First-principles data

Formula; Symmetry; Case; Theory; Remark; Calculated E_g [eV]
Gd₃ScO; #221; -; optB86b-vdW+U; not the ground state; 0.00
Gd₂AsO₂; #139; -; HSE; -; 0.00
YOBr; #166; -; r2SCAN+D3(BJ)-ATM; -; 4.10
Al₅As₂Sb₃; #160; -; HSE12s; -; 1.10
Rh₃Al₅; #35; -; PBEsol+DMFT; -; 0.00
Zr₂SnGeO₈; #65; -; HSE; -; 3.47
CdAl₃N; #221; at the lattice parameters of CdSc₃N; LDA (VWN); -; 0.00
ZrRu₂Si; #225; -; LC-ωPBE; -; 5.18
Sn₃NO₄F₃; #146; at 5 gigapascals; HISS; -; 2.41
Ge₄F₄IBr₃; #8; -; DD-RSH-CAM; -; 4.22
YSi₂TaO₈; #82; -; LDA; -; 3.36
InGa5P3As3; P3m1; -; HSE12; -; 1.36